Relaxed structures from a DFT study of Ni(acac)2 adsorbed on Ni/Si-terminated NiSi(111) precovered with 3.9 I per nm²

They can include metastable forms and reference structures, such as a clean host or a free molecule. Learned potentials proposed many of the starting structures, and made any amorphous part.

A slab (C10H14I6Ni57O4Si64), relaxed in rev-vdW-DF2 with the first 68 atoms held:
155
Lattice="12.7812 0 0 -2.3901 12.0786 0 0 0 27.5" pbc="T T F"
Si 12.391 1.375 6
Si 5.402 4.395 6
Si 11.195 7.415 6
Si 4.207 10.434 6
Ni 7.761 0.351 6.214
Ni 0.773 3.371 6.214
Ni 6.566 6.391 6.214
Ni -0.422 9.41 6.214
Si 2.795 2.331 6.349
Si 8.588 5.351 6.349
Si 1.6 8.37 6.349
Si 7.393 11.39 6.349
Si 8.068 2.721 6.425
Si 1.08 5.741 6.425
Si 6.873 8.76 6.425
Si -0.115 11.78 6.425
Ni 10.09 1.681 6.56
Ni 3.102 4.701 6.56
Ni 8.895 7.721 6.56
Ni 1.907 10.74 6.56
Si 5.46 0.657 6.774
Si 11.253 3.677 6.774
Si 4.265 6.697 6.774
Si 10.058 9.716 6.774
Ni 4.741 2.824 7.511
Ni 10.534 5.844 7.511
Ni 3.546 8.863 7.511
Ni 9.339 11.883 7.511
Ni 1.213 1.257 7.78
Ni 7.007 4.277 7.78
Ni 0.018 7.296 7.78
Ni 5.811 10.316 7.78
Si 7.483 0.404 8.517
Si 0.494 3.424 8.517
Si 6.288 6.443 8.517
Si -0.701 9.463 8.517
Ni 8.646 2.4 8.731
Ni 1.658 5.42 8.731
Ni 7.451 8.439 8.731
Ni 0.463 11.459 8.731
Si 10.668 1.36 8.866
Si 3.16 1.75 8.942
Si 3.68 4.379 8.866
Si 8.953 4.77 8.942
Si 9.473 7.399 8.866
Si 1.965 7.789 8.942
Si 2.485 10.419 8.866
Si 7.758 10.809 8.942
Ni 5.182 0.71 9.077
Ni 10.975 3.73 9.077
Ni 3.987 6.749 9.077
Ni 9.78 9.769 9.077
Si 6.345 2.706 9.291
Si -0.643 5.725 9.291
Si 5.15 8.745 9.291
Si -1.838 11.765 9.291
Ni -0.167 1.853 10.028
Ni 5.627 4.873 10.028
Ni -1.362 7.892 10.028
Ni 4.432 10.912 10.028
Ni 9.087 0.286 10.296
Ni 2.099 3.305 10.296
Ni 7.892 6.325 10.296
Ni 0.903 9.345 10.296
Si 8.368 2.453 11.033
Si 1.38 5.472 11.033
Si 7.173 8.492 11.033
Si 0.185 11.512 11.033
Ni 9.526 4.47 11.23
Ni 8.346 10.499 11.19
Ni 3.738 1.429 11.261
Si 5.778 0.38 11.425
Si 11.023 0.776 11.44
Si 11.527 3.399 11.384
Si 4.047 3.801 11.404
Si 4.576 6.447 11.404
Si 9.823 6.84 11.424
Ni 2.541 7.514 11.359
Si 10.377 9.452 11.394
Si 2.856 9.876 11.385
Ni 6.05 2.72 11.55
Ni -2.128 11.775 11.537
Ni -0.936 5.771 11.604
Ni 4.893 8.774 11.587
Si 1.43 1.719 11.789
Si 7.242 4.747 11.811
Si 0.238 7.751 11.799
Si 6.059 10.781 11.763
Ni 0.679 3.899 12.549
Ni 6.473 7.013 12.704
Ni -0.508 9.966 12.713
Ni 7.616 0.944 12.779
Ni 9.914 2.331 12.802
Ni 2.942 5.348 12.787
Ni 8.769 8.414 12.811
Ni 1.786 11.39 12.843
Ni 3.366 9.466 13.513
Ni 11.584 0.458 13.621
Si 3.417 1.338 13.62
Ni 4.524 3.437 13.634
Si 9.191 4.405 13.594
Ni 10.249 6.46 13.64
Si 8.017 10.466 13.562
Si 6.563 2.55 13.906
Si 11.825 2.82 13.948
Si 4.905 5.734 13.859
Si 2.202 7.251 13.941
Si 10.694 8.754 13.932
Ni 5.713 10.787 13.935
Si -1.509 11.601 13.922
Ni 1.064 1.723 14.016
Ni 6.912 4.778 14.049
Si -0.668 5.246 13.988
Ni -0.148 7.523 14.013
Si 2.341 3.6 14.123
Si 5.313 8.515 14.131
Si 3.639 11.753 14.149
Si 1.227 9.511 14.192
Si 9.389 0.578 14.279
Si 8.097 6.805 14.339
O 4.625 7.002 15.066
C 3.223 7.147 15.657
Ni 4.347 9.914 15.702
O 1.24 9.702 15.893
O 3.351 11.888 15.869
H 3.294 4.996 16.04
I 10.625 10.293 16.238
H 4.561 2.166 16.288
I 1.27 2.829 16.463
I 7.12 3.935 16.487
I -0.6 6.658 16.494
C 3.225 8.374 16.525
C 3.119 5.94 16.572
I 9.966 1.183 16.676
I 7.794 7.717 16.678
C 2.204 9.306 16.742
C 5.729 0.518 17.006
H 2.127 5.902 17.039
H 3.65 0.886 17.094
C 4.59 1.462 17.136
O 5.331 10.338 17.307
H 3.893 6.012 17.356
H 3.792 8.196 17.451
C 6.618 0.273 18.018
H 4.629 2.031 18.073
C 1.958 9.843 18.121
H 1.592 10.877 18.091
C 5.196 11.293 18.118
H 1.159 9.228 18.573
H 2.847 9.77 18.758
H 6.533 0.924 18.889
H 6.957 10.671 19.167
C 6.041 11.239 19.366
H 8.679 0.165 19.734
H 5.476 10.718 20.159

A slab (C10H14I6Ni57O4Si64), relaxed in rev-vdW-DF2 with the first 68 atoms held:
155
Lattice="12.7812 0 0 -2.3901 12.0786 0 0 0 27.5" pbc="T T F"
Si 12.391 1.375 6
Si 5.402 4.395 6
Si 11.195 7.415 6
Si 4.207 10.434 6
Ni 7.761 0.351 6.214
Ni 0.773 3.371 6.214
Ni 6.566 6.391 6.214
Ni -0.422 9.41 6.214
Si 2.795 2.331 6.349
Si 8.588 5.351 6.349
Si 1.6 8.37 6.349
Si 7.393 11.39 6.349
Si 8.068 2.721 6.425
Si 1.08 5.741 6.425
Si 6.873 8.76 6.425
Si -0.115 11.78 6.425
Ni 10.09 1.681 6.56
Ni 3.102 4.701 6.56
Ni 8.895 7.721 6.56
Ni 1.907 10.74 6.56
Si 5.46 0.657 6.774
Si 11.253 3.677 6.774
Si 4.265 6.697 6.774
Si 10.058 9.716 6.774
Ni 4.741 2.824 7.511
Ni 10.534 5.844 7.511
Ni 3.546 8.863 7.511
Ni 9.339 11.883 7.511
Ni 1.213 1.257 7.78
Ni 7.007 4.277 7.78
Ni 0.018 7.296 7.78
Ni 5.811 10.316 7.78
Si 7.483 0.404 8.517
Si 0.494 3.424 8.517
Si 6.288 6.443 8.517
Si -0.701 9.463 8.517
Ni 8.646 2.4 8.731
Ni 1.658 5.42 8.731
Ni 7.451 8.439 8.731
Ni 0.463 11.459 8.731
Si 10.668 1.36 8.866
Si 3.16 1.75 8.942
Si 3.68 4.379 8.866
Si 8.953 4.77 8.942
Si 9.473 7.399 8.866
Si 1.965 7.789 8.942
Si 2.485 10.419 8.866
Si 7.758 10.809 8.942
Ni 5.182 0.71 9.077
Ni 10.975 3.73 9.077
Ni 3.987 6.749 9.077
Ni 9.78 9.769 9.077
Si 6.345 2.706 9.291
Si -0.643 5.725 9.291
Si 5.15 8.745 9.291
Si -1.838 11.765 9.291
Ni -0.167 1.853 10.028
Ni 5.627 4.873 10.028
Ni -1.362 7.892 10.028
Ni 4.432 10.912 10.028
Ni 9.087 0.286 10.296
Ni 2.099 3.305 10.296
Ni 7.892 6.325 10.296
Ni 0.903 9.345 10.296
Si 8.368 2.453 11.033
Si 1.38 5.472 11.033
Si 7.173 8.492 11.033
Si 0.185 11.512 11.033
Ni 3.732 1.451 11.206
Ni 8.336 10.503 11.23
Ni 9.541 4.47 11.252
Ni 2.542 7.487 11.298
Si 5.751 0.39 11.403
Si 11.036 0.801 11.389
Si 11.574 3.417 11.427
Si 4.548 6.404 11.448
Si 9.86 6.806 11.414
Si 10.371 9.448 11.381
Si 2.845 9.862 11.416
Ni 6.052 2.735 11.535
Si 4.035 3.82 11.452
Ni -0.887 5.758 11.585
Ni 4.856 8.751 11.555
Ni -2.095 11.815 11.602
Si 1.443 1.739 11.801
Si 7.243 4.734 11.767
Si 0.228 7.787 11.768
Si 6.017 10.778 11.804
Ni -0.505 9.986 12.608
Ni 7.62 0.913 12.7
Ni 6.426 6.964 12.723
Ni 8.755 8.349 12.746
Ni 9.959 2.351 12.817
Ni 0.628 3.93 12.805
Ni 1.754 11.43 12.815
Ni 2.952 5.353 12.892
Ni 11.487 0.405 13.566
Si 3.438 1.393 13.575
Ni 4.582 3.46 13.634
Si 9.227 4.412 13.645
Ni 10.38 6.462 13.624
Ni 3.319 9.554 13.598
Si 7.999 10.38 13.572
Si 2.228 7.417 13.706
Si 6.648 2.578 13.854
Si 5.253 8.507 13.935
Si 10.649 8.82 13.947
Ni 1.058 1.525 13.985
Ni 6.904 4.767 13.959
Ni -0.123 7.801 13.981
Ni 5.677 10.743 14.027
Si -1.928 11.224 14.022
Si 11.818 2.685 14.131
Si -0.379 5.5 14.091
Si 3.627 11.805 14.068
Si 9.361 0.575 14.16
Si 4.85 5.718 14.187
Si 8.19 6.68 14.242
Si 1.136 9.697 14.225
Si 2.381 3.545 14.332
Ni 3.489 7.951 15.496
O 0.285 5.674 15.627
C 0.291 7.102 15.832
O 4.63 6.123 15.902
O 1.148 9.884 15.925
I 1.15 0.156 16.307
I 5.344 0.728 16.386
C 1.595 7.573 16.449
H 11.021 6.965 16.524
I 6.551 11.781 16.522
I 11.076 3.166 16.555
I 8.182 7.566 16.616
H 5.326 3.659 16.661
H 6.855 4.564 16.661
C 1.724 8.943 16.715
C -0.813 7.411 16.846
I 2.365 3.688 16.855
H -0.957 8.494 16.98
O 4.58 8.683 17.007
C 5.165 5.767 17.073
C 5.872 4.465 17.165
H 1.95 6.906 17.25
H -0.537 6.961 17.82
C 4.979 8.063 18.028
C 2.123 9.493 18.045
H 2.864 10.297 17.955
C 5.144 6.645 18.132
H 6.056 4.194 18.212
H 1.21 9.933 18.485
H 2.485 8.704 18.713
H 5.545 6.27 19.073
H 5.103 9.93 19.09
C 5.421 8.889 19.212
H 6.521 8.861 19.285
H 5.022 8.476 20.151

A slab (C10H14I6Ni57O4Si64), relaxed in rev-vdW-DF2 with the first 68 atoms held:
155
Lattice="12.7812 0 0 -2.3901 12.0786 0 0 0 27.5" pbc="T T F"
Si 12.391 1.375 6
Si 5.402 4.395 6
Si 11.195 7.415 6
Si 4.207 10.434 6
Ni 7.761 0.351 6.214
Ni 0.773 3.371 6.214
Ni 6.566 6.391 6.214
Ni -0.422 9.41 6.214
Si 2.795 2.331 6.349
Si 8.588 5.351 6.349
Si 1.6 8.37 6.349
Si 7.393 11.39 6.349
Si 8.068 2.721 6.425
Si 1.08 5.741 6.425
Si 6.873 8.76 6.425
Si -0.115 11.78 6.425
Ni 10.09 1.681 6.56
Ni 3.102 4.701 6.56
Ni 8.895 7.721 6.56
Ni 1.907 10.74 6.56
Si 5.46 0.657 6.774
Si 11.253 3.677 6.774
Si 4.265 6.697 6.774
Si 10.058 9.716 6.774
Ni 4.741 2.824 7.511
Ni 10.534 5.844 7.511
Ni 3.546 8.863 7.511
Ni 9.339 11.883 7.511
Ni 1.213 1.257 7.78
Ni 7.007 4.277 7.78
Ni 0.018 7.296 7.78
Ni 5.811 10.316 7.78
Si 7.483 0.404 8.517
Si 0.494 3.424 8.517
Si 6.288 6.443 8.517
Si -0.701 9.463 8.517
Ni 8.646 2.4 8.731
Ni 1.658 5.42 8.731
Ni 7.451 8.439 8.731
Ni 0.463 11.459 8.731
Si 10.668 1.36 8.866
Si 3.16 1.75 8.942
Si 3.68 4.379 8.866
Si 8.953 4.77 8.942
Si 9.473 7.399 8.866
Si 1.965 7.789 8.942
Si 2.485 10.419 8.866
Si 7.758 10.809 8.942
Ni 5.182 0.71 9.077
Ni 10.975 3.73 9.077
Ni 3.987 6.749 9.077
Ni 9.78 9.769 9.077
Si 6.345 2.706 9.291
Si -0.643 5.725 9.291
Si 5.15 8.745 9.291
Si -1.838 11.765 9.291
Ni -0.167 1.853 10.028
Ni 5.627 4.873 10.028
Ni -1.362 7.892 10.028
Ni 4.432 10.912 10.028
Ni 9.087 0.286 10.296
Ni 2.099 3.305 10.296
Ni 7.892 6.325 10.296
Ni 0.903 9.345 10.296
Si 8.368 2.453 11.033
Si 1.38 5.472 11.033
Si 7.173 8.492 11.033
Si 0.185 11.512 11.033
Ni 3.747 1.452 11.219
Ni 9.536 4.462 11.198
Ni 2.526 7.474 11.24
Ni 8.334 10.504 11.268
Si 5.75 0.372 11.412
Si 11.023 0.791 11.425
Si 11.547 3.392 11.42
Si 4.047 3.813 11.421
Si 4.576 6.434 11.408
Si 9.839 6.824 11.439
Si 10.361 9.444 11.407
Ni -0.945 5.733 11.537
Si 2.84 9.851 11.463
Ni 6.079 2.766 11.612
Ni 4.858 8.787 11.577
Ni -2.106 11.816 11.608
Si 1.448 1.732 11.784
Si 7.256 4.74 11.789
Si 0.215 7.771 11.829
Si 6.027 10.793 11.804
Ni 7.676 0.897 12.547
Ni 6.517 6.932 12.608
Ni -0.504 9.987 12.625
Ni 0.626 3.934 12.732
Ni 9.94 2.337 12.828
Ni 2.968 5.367 12.794
Ni 8.743 8.358 12.803
Ni 1.756 11.44 12.835
Ni 11.444 0.396 13.626
Si 3.407 1.421 13.572
Ni 4.491 3.488 13.636
Si 9.307 4.434 13.56
Si 2.241 7.423 13.611
Ni 10.368 6.512 13.651
Ni 3.356 9.514 13.689
Si 7.955 10.371 13.655
Si -0.365 5.596 13.858
Si 5.309 8.409 13.945
Ni 1.054 1.621 13.976
Si 6.248 2.166 13.997
Ni 6.871 4.626 13.993
Si 4.897 5.849 13.997
Si 10.64 8.86 13.99
Ni 5.648 10.684 14.013
Si -1.879 11.309 14.03
Si 11.813 2.706 14.102
Ni -0.102 7.798 14.077
Si 3.69 11.845 14.073
Si 9.26 0.553 14.204
Si 1.188 9.702 14.192
Si 2.311 3.651 14.272
Si 8.156 6.604 14.254
I 7.292 3.192 16.165
I 1.4 0.452 16.267
I 11.353 3.507 16.504
I 0.457 8.916 16.533
I 2.439 4.421 16.663
I 8.191 7.151 16.72
H 3.545 7.925 16.677
H 9.828 0.805 17.211
H 8.037 11.188 17.201
H 6.478 9.405 17.314
H 5.078 7.51 17.496
C 4.141 8.074 17.593
C 5.671 10.077 17.596
C 7.391 11.91 17.72
C 4.391 9.543 17.793
C 5.97 11.427 17.81
O 7.5 0.247 18.133
O 3.363 10.224 18.15
H 3.545 7.68 18.429
Ni 3.334 12.025 18.511
H 5.193 4.343 18.579
H 7.781 12.063 18.74
O 5.693 1.747 18.88
O 1.589 11.709 19.006
C 4.697 2.41 19.347
H -0.834 11.164 19.307
C 3.166 0.497 19.493
C 4.968 3.876 19.551
C 3.451 1.857 19.662
H 1.049 0.703 19.909
C -0.552 12.018 19.936
H 4.116 4.391 20.01
H 2.675 2.507 20.061
H 5.859 4 20.185
H -0.46 11.654 20.972

A slab (C10H14I6Ni57O4Si64), relaxed in rev-vdW-DF2 with the first 68 atoms held:
155
Lattice="12.7812 0 0 -2.3901 12.0786 0 0 0 35" pbc="T T F"
Si 12.391 1.375 6
Si 5.402 4.395 6
Si 11.195 7.415 6
Si 4.207 10.434 6
Ni 7.761 0.351 6.214
Ni 0.773 3.371 6.214
Ni 6.566 6.391 6.214
Ni -0.422 9.41 6.214
Si 2.795 2.331 6.349
Si 8.588 5.351 6.349
Si 1.6 8.37 6.349
Si 7.393 11.39 6.349
Si 8.068 2.721 6.425
Si 1.08 5.741 6.425
Si 6.873 8.76 6.425
Si -0.115 11.78 6.425
Ni 10.09 1.681 6.56
Ni 3.102 4.701 6.56
Ni 8.895 7.721 6.56
Ni 1.907 10.74 6.56
Si 5.46 0.657 6.774
Si 11.253 3.677 6.774
Si 4.265 6.697 6.774
Si 10.058 9.716 6.774
Ni 4.741 2.824 7.511
Ni 10.534 5.844 7.511
Ni 3.546 8.863 7.511
Ni 9.339 11.883 7.511
Ni 1.213 1.257 7.78
Ni 7.007 4.277 7.78
Ni 0.018 7.296 7.78
Ni 5.811 10.316 7.78
Si 7.483 0.404 8.517
Si 0.494 3.424 8.517
Si 6.288 6.443 8.517
Si -0.701 9.463 8.517
Ni 8.646 2.4 8.731
Ni 1.658 5.42 8.731
Ni 7.451 8.439 8.731
Ni 0.463 11.459 8.731
Si 10.668 1.36 8.866
Si 3.16 1.75 8.942
Si 3.68 4.379 8.866
Si 8.953 4.77 8.942
Si 9.473 7.399 8.866
Si 1.965 7.789 8.942
Si 2.485 10.419 8.866
Si 7.758 10.809 8.942
Ni 5.182 0.71 9.077
Ni 10.975 3.73 9.077
Ni 3.987 6.749 9.077
Ni 9.78 9.769 9.077
Si 6.345 2.706 9.291
Si -0.643 5.725 9.291
Si 5.15 8.745 9.291
Si -1.838 11.765 9.291
Ni -0.167 1.853 10.028
Ni 5.627 4.873 10.028
Ni -1.362 7.892 10.028
Ni 4.432 10.912 10.028
Ni 9.087 0.286 10.296
Ni 2.099 3.305 10.296
Ni 7.892 6.325 10.296
Ni 0.903 9.345 10.296
Si 8.368 2.453 11.033
Si 1.38 5.472 11.033
Si 7.173 8.492 11.033
Si 0.185 11.512 11.033
Ni 9.509 4.455 11.237
Ni 8.336 10.502 11.204
Ni 3.731 1.44 11.252
Ni 2.542 7.494 11.282
Si 5.76 0.374 11.431
Si 11.548 3.398 11.408
Si 4.045 3.804 11.44
Si 4.568 6.422 11.415
Si 10.353 9.435 11.408
Si 2.85 9.854 11.405
Si 11.031 0.787 11.463
Ni 6.044 2.713 11.538
Si 9.827 6.833 11.462
Ni -0.94 5.754 11.571
Ni 4.887 8.797 11.617
Ni -2.128 11.797 11.575
Si 1.444 1.71 11.771
Si 7.202 4.751 11.826
Si 0.234 7.755 11.779
Si 6.054 10.79 11.789
Ni 0.712 3.905 12.574
Ni 6.487 6.966 12.63
Ni -0.498 9.95 12.576
Ni 7.629 0.909 12.74
Ni 9.945 2.358 12.805
Ni 2.947 5.338 12.809
Ni 8.747 8.435 12.842
Ni 1.772 11.39 12.833
Si 9.232 4.411 13.611
Ni 3.281 9.443 13.601
Si 8.071 10.517 13.572
Ni 11.527 0.498 13.688
Si 3.4 1.347 13.651
Ni 4.548 3.453 13.65
Ni 10.339 6.512 13.678
Si 2.161 7.35 13.656
Si 6.61 2.563 13.86
Ni 1.059 1.623 13.951
Si 11.881 2.854 14.003
Si -0.523 5.365 13.953
Si 4.843 5.816 13.993
Ni -0.157 7.65 13.972
Si 5.114 8.27 14.04
Si 10.683 8.899 14.007
Ni 5.688 10.67 13.983
Si -1.716 11.43 13.96
Ni 6.882 4.767 14.069
Si 3.659 11.74 14.084
Si 2.34 3.576 14.221
Si 8.175 6.675 14.185
Si 1.117 9.614 14.2
Si 9.324 0.635 14.293
I 5.97 9.48 16.281
I 5.525 0.588 16.436
I 7.541 5.882 16.557
I 0.504 9.604 16.636
I 9.432 1.365 16.692
I 1.869 3.939 16.663
H 11.313 6.089 19.506
H 0.409 4.675 19.724
H 2.539 3.561 20.021
H 9.845 5.288 20.141
H 1.938 1.901 20.243
C 10.803 5.754 20.417
C 0.067 4.301 20.687
C 2.133 2.856 20.756
H 10.57 6.622 21.051
C 11.631 4.767 21.196
C 0.853 3.362 21.366
H 2.873 2.665 21.544
O 11.122 4.412 22.32
O 0.56 2.849 22.505
Ni 11.839 3.202 23.503
O 10.337 3.555 24.502
O -0.235 1.973 24.671
H 7.89 3.146 25.529
C 10.022 3.001 25.614
C 12.01 1.572 25.765
H -2.24 11.724 25.852
C 8.71 3.462 26.191
H 8.689 4.559 26.23
C 10.791 2.035 26.274
C 0.023 0.525 26.499
H 1.028 0.912 26.718
H 10.427 1.627 27.215
H 8.537 3.054 27.193
H 12.318 0.221 27.433
